When La3SbP2 (Immm) is calculated with r²SCAN+rVV10, the plasma energy ħω_p is 0.81 eV, the rms Fermi velocity ⟨v_F²⟩^(1/2) is 3.73 ×10⁵ m/s, the product of resistivity and mean free path is 295 ×10⁻¹⁶ Ω m², the ω_p,min is 0.74 eV, the maximum plasma frequency is 0.88 eV and the resistivity scaling figure of merit ρλ for the best axis is 253 ×10⁻¹⁶ Ω m².
We ran r2SCAN on FeIr₃ (#139) and found that its plasma energy ħω_p is 5.43 eV, its rms Fermi velocity ⟨v_F²⟩^(1/2) is 5.05 ×10⁵ m/s, its product of resistivity and mean free path is 9.28 ×10⁻¹⁶ Ω m², its ω_p,min is 4.61 eV, its maximum plasma frequency is 5.80 eV and its resistivity scaling figure of merit ρλ for the best axis is 8.71 ×10⁻¹⁶ Ω m².
We ran r2SCAN on BaCoIrP₂ (#119) and found that its plasma energy ħω_p is 4.10 eV, its rms Fermi velocity ⟨v_F²⟩^(1/2) is 4.75 ×10⁵ m/s, its product of resistivity and mean free path is 14.7 ×10⁻¹⁶ Ω m², its ω_p,min is 3.73 eV, its maximum plasma frequency is 4.28 eV and its resistivity scaling figure of merit ρλ for the best axis is 13.6 ×10⁻¹⁶ Ω m².
When Sc2Ga3 (Fdd2) is calculated with r2SCAN, the plasma energy ħω_p is 3.13 eV, the rms Fermi velocity ⟨v_F²⟩^(1/2) is 3.23 ×10⁵ m/s, the product of resistivity and mean free path is 17.5 ×10⁻¹⁶ Ω m², the ω_p,min is 2.40 eV, the maximum plasma frequency is 3.50 eV and the resistivity scaling figure of merit ρλ for the best axis is 14.3 ×10⁻¹⁶ Ω m².
We ran r2SCAN on Zr₄Al₁₁Ge (#47) and found that its plasma energy ħω_p is 4.22 eV, its rms Fermi velocity ⟨v_F²⟩^(1/2) is 6.27 ×10⁵ m/s, its product of resistivity and mean free path is 19.3 ×10⁻¹⁶ Ω m², its ω_p,min is 3.13 eV, its maximum plasma frequency is 4.72 eV and its resistivity scaling figure of merit ρλ for the best axis is 15.7 ×10⁻¹⁶ Ω m².
When Au₂SbTe (#166) is calculated with r2SCAN, the plasma energy ħω_p is 8.23 eV, the rms Fermi velocity ⟨v_F²⟩^(1/2) is 11.1 ×10⁵ m/s, the product of resistivity and mean free path is 8.61 ×10⁻¹⁶ Ω m², the ω_p,min is 8.08 eV, the maximum plasma frequency is 8.31 eV and the resistivity scaling figure of merit ρλ for the best axis is 8.39 ×10⁻¹⁶ Ω m².
We ran r2SCAN on La₂Pd₄InGe₃ (#115) and found that its plasma energy ħω_p is 4.35 eV, its rms Fermi velocity ⟨v_F²⟩^(1/2) is 5.13 ×10⁵ m/s, its product of resistivity and mean free path is 14.3 ×10⁻¹⁶ Ω m², its ω_p,min is 3.46 eV, its maximum plasma frequency is 4.73 eV and its resistivity scaling figure of merit ρλ for the best axis is 11.9 ×10⁻¹⁶ Ω m².
We ran r2SCAN on MnCu₂Zn₈ (#2) and found that its plasma energy ħω_p is 4.50 eV, its rms Fermi velocity ⟨v_F²⟩^(1/2) is 5.98 ×10⁵ m/s, its product of resistivity and mean free path is 15.9 ×10⁻¹⁶ Ω m², its ω_p,min is 4.12 eV, its maximum plasma frequency is 4.95 eV and its resistivity scaling figure of merit ρλ for the best axis is 14.2 ×10⁻¹⁶ Ω m².
We ran r2SCAN on MgScSe₂ (#164) and found that its plasma energy ħω_p is 3.16 eV, its rms Fermi velocity ⟨v_F²⟩^(1/2) is 4.87 ×10⁵ m/s, its product of resistivity and mean free path is 25.4 ×10⁻¹⁶ Ω m², its ω_p,min is 0.42 eV, its maximum plasma frequency is 3.86 eV and its resistivity scaling figure of merit ρλ for the best axis is 17.0 ×10⁻¹⁶ Ω m².
When Mg₃Ga₄Al₂ (#12) is calculated with r2SCAN, the plasma energy ħω_p is 4.90 eV, the rms Fermi velocity ⟨v_F²⟩^(1/2) is 8.19 ×10⁵ m/s, the product of resistivity and mean free path is 18.2 ×10⁻¹⁶ Ω m², the ω_p,min is 3.65 eV, the maximum plasma frequency is 5.59 eV and the resistivity scaling figure of merit ρλ for the best axis is 14.3 ×10⁻¹⁶ Ω m².
We ran r2SCAN on CaLaAu₂ (#11) and found that its plasma energy ħω_p is 3.28 eV, its rms Fermi velocity ⟨v_F²⟩^(1/2) is 3.89 ×10⁵ m/s, its product of resistivity and mean free path is 19.3 ×10⁻¹⁶ Ω m², its ω_p,min is 3.00 eV, its maximum plasma frequency is 3.46 eV and its resistivity scaling figure of merit ρλ for the best axis is 17.1 ×10⁻¹⁶ Ω m².
When LaRhPtP₂ (#129) is calculated with r2SCAN, the plasma energy ħω_p is 3.28 eV, the rms Fermi velocity ⟨v_F²⟩^(1/2) is 4.34 ×10⁵ m/s, the product of resistivity and mean free path is 23.1 ×10⁻¹⁶ Ω m², the ω_p,min is 2.60 eV, the maximum plasma frequency is 3.57 eV and the resistivity scaling figure of merit ρλ for the best axis is 19.1 ×10⁻¹⁶ Ω m².
When Sr₂Au₆InGa (#12) is calculated with r2SCAN, the plasma energy ħω_p is 4.12 eV, the rms Fermi velocity ⟨v_F²⟩^(1/2) is 6.37 ×10⁵ m/s, the product of resistivity and mean free path is 20.1 ×10⁻¹⁶ Ω m², the ω_p,min is 2.87 eV, the maximum plasma frequency is 4.87 eV and the resistivity scaling figure of merit ρλ for the best axis is 15.1 ×10⁻¹⁶ Ω m².
When B32 LiCd is calculated with r2SCAN, the plasma energy ħω_p is 7.50 eV, the rms Fermi velocity ⟨v_F²⟩^(1/2) is 11.3 ×10⁵ m/s and the product of resistivity and mean free path is 10.1 ×10⁻¹⁶ Ω m².
When Ba₂Ga₃Al₆ (#189) is calculated with r2SCAN, the plasma energy ħω_p is 3.39 eV, the rms Fermi velocity ⟨v_F²⟩^(1/2) is 5.85 ×10⁵ m/s, the product of resistivity and mean free path is 26.1 ×10⁻¹⁶ Ω m², the ω_p,min is 3.32 eV, the maximum plasma frequency is 3.53 eV and the resistivity scaling figure of merit ρλ for the best axis is 23.4 ×10⁻¹⁶ Ω m².
We ran r2SCAN on Ba3RhZn2 (Pnma) and found that its plasma energy ħω_p is 1.70 eV, its rms Fermi velocity ⟨v_F²⟩^(1/2) is 2.21 ×10⁵ m/s, its product of resistivity and mean free path is 42.1 ×10⁻¹⁶ Ω m², its ω_p,min is 1.34 eV, its maximum plasma frequency is 2.24 eV and its resistivity scaling figure of merit ρλ for the best axis is 27.4 ×10⁻¹⁶ Ω m².